In2Se5 (C2/m, #12), cadmium dopant on an indium site (CdIn) by the study of a defect (r²SCAN+rVV10, along one configuration coordinate) => RT width of the acceptor PL band 0.26 eV
AgCuHgSiSe4 (I-4, #82), arsenic dopant on a selenium site (AsSe) by the study of a defect (r²SCAN, along one configuration coordinate) => RT width of the acceptor PL band 0.19 eV